Simulation summary

rev-vdW-DF2 gives the band of the antisymmetric C-H stretch of CH3 bonded to C (2 modes per cell) at the reacting site before the step O-H* + O-Ru(EtCp)* → (O)2Ru* + EtCpH (earlier: Ru(EtCp)(dmpd) binds at O-H and loses dmpd as Hdmpd; dmpd = 2,4-dimethylpentadienyl) on amorphous SiO2 slab bearing 4.1 OH per square nanometer of surface (1.5 nm² cell) (remark: not checked against measurements; one small patch, and a learned potential made the glass) an integrated IR absorption intensity per cell, polarised along the surface normal of 0.1 km/mol.